First-principles data

We ran HSE06 + SOC on valence-band holes in Ba3SrBi2O9 (space group P-3m1, No. 164) and found that its highest power factor normalised by the relaxation time at 300 K is 33 ×10¹⁰ W/(m K² s), its highest power factor normalised by the relaxation time at 600 K is 51 ×10¹⁰ W/(m K² s) and its highest power factor normalised by the relaxation time at 900 K is 56 ×10¹⁰ W/(m K² s).

When electrons in Bi2Ge3Se6 (space group R3m) is calculated with r²SCAN + SOC (remark: The undoped crystal's own electrons and holes change the coefficient by 10 μV/K or more up to 10²¹ per cm³ at 300 K, up to 10²¹ at 600 K and up to 10²¹ at 900 K, and the second set's often at heavier doping and lower temperature too. Those values hang on the overlap, and on giving electrons and holes the same relaxation time. r2SCAN can close a real gap. HSE06 gives these bands no gap), the highest power factor normalised by the relaxation time at 300 K is 0.015 ×10¹⁰ W/(m K² s), the highest power factor normalised by the relaxation time at 600 K is 0.68 ×10¹⁰ W/(m K² s) and the highest power factor normalised by the relaxation time at 900 K is 1.1 ×10¹⁰ W/(m K² s).

When electrons as charge carriers in half-Heusler TiRhSb is calculated with HSE06 + SOC, the highest power factor normalised by the relaxation time at 300 K is 29 ×10¹⁰ W/(m K² s), the highest power factor normalised by the relaxation time at 600 K is 65 ×10¹⁰ W/(m K² s) and the highest power factor normalised by the relaxation time at 900 K is 85 ×10¹⁰ W/(m K² s).

When electrons in Ba4Bi2O (space group I4/mmm) is calculated with r²SCAN + SOC (remark: The undoped crystal's own electrons and holes change the coefficient by 10 μV/K or more up to 10¹⁸ per cm³ at 600 K and up to 10¹⁹ at 900 K, and the second set's often at heavier doping and lower temperature too. Those values hang on the gap, and on giving electrons and holes the same relaxation time. r2SCAN usually makes a gap too narrow. HSE06 gives these bands a gap of 0.48 eV), the peak thermoelectric power factor per relaxation time at 900 K for a thermopower magnitude of 100 μV/K or more is 29 ×10¹⁰ W/(m K² s).

When holes in LaNbO3(TeO3) (space group P-1) is calculated with r²SCAN + SOC (remark: The holes are so heavy that they may hop rather than move in bands, which the calculation assumes), the highest power factor normalised by the relaxation time at 300 K is 6.6 ×10¹⁰ W/(m K² s), the highest power factor normalised by the relaxation time at 600 K is 5.5 ×10¹⁰ W/(m K² s) and the highest power factor normalised by the relaxation time at 900 K is 5.7 ×10¹⁰ W/(m K² s).

We ran r²SCAN + SOC on electrons as charge carriers in C16H20FeN14S2 (space group P-1, No. 2) (remark: The electrons are so heavy that they may hop rather than move in bands, which the calculation assumes) and found that its highest power factor normalised by the relaxation time at 900 K is 1.9 ×10¹⁰ W/(m K² s).

We ran HSE06 + SOC on holes in Cu2HgSiSe4 (space group I-42m) and found that its highest power factor normalised by the relaxation time at 300 K is 11 ×10¹⁰ W/(m K² s), its highest power factor normalised by the relaxation time at 600 K is 40 ×10¹⁰ W/(m K² s) and its highest power factor normalised by the relaxation time at 900 K is 68 ×10¹⁰ W/(m K² s).

We ran HSE06 + SOC on electrons in Bi2SiO5 (space group C2/c) and found that its highest power factor normalised by the relaxation time at 600 K is 10 ×10¹⁰ W/(m K² s) and its highest power factor normalised by the relaxation time at 900 K is 11 ×10¹⁰ W/(m K² s).